DFT results

When a slab model of the tetragonal ZrO2 (110) surface (P42/nmc, free-standing, 6 cation layers) (orientation given for a 3.6 × 3.6 × 5.2 Å bulk cell, each surface carrying 1 adsorbed NH3 per 26 Å²) is calculated with r2SCAN on r2SCAN+rVV10 geometries (remark: not checked against measurements; the bare film is only metastable; it may have no barrier to the lower form; only metastable), the adsorption energy per NH3 relative to the bare film (negative if favorable) is -1.004 eV.
When a free-standing (011) film of 8 cation layers cut from polar orthorhombic (Pca21) Hf0.5Zr0.5O2 (polar axis c, Hf and Zr in alternate planes, at -1.5% biaxial strain, with 1 × (OH⁻ added on the positive face and H⁺ added on the negative face) per 36 Å² cell) is calculated with LDA on r2SCAN+rVV10 geometries (remark: not checked against measurements; the bare film is only metastable), the H2O uptake energy of the bare film, normalised to the number of charge pairs placed on its faces (negative if favourable) is -3.206 eV.
We ran HSE06 on r2SCAN+rVV10 geometries on a free-standing (101) film of 6 cation layers cut from polar orthorhombic (Pmn21) HfO2 (indexed on a 3.4 × 5.1 × 3.8 Å cell, with 1 H2O taken up on each face per 26 Å² cell, faces named by its polarization as cut) (remark: the same calculation in r2SCAN+rVV10 missed its lab check; the film left that phase as it relaxed, and what it became depends on the search; rough, as the bare film leaves this phase) and found that its adsorption energy per H2O relative to the bare film (negative if favorable) is -1.367 eV.